| crystal | symmetry | method | formation energy from the elements [eV atom⁻¹] |
|---|---|---|---|
| SnZn2Rh5La2 | P4/mbm, no. 127 | r²SCAN | -0.7 |
| InRuCe | C2/m, no. 12 | r²SCAN | -0.6 |
| Li3Lu(BO3)2 | P21/c | r²SCAN | -2.8 |
| CrLaPoO6 | P-31c, no. 163 | r²SCAN | -2.1 |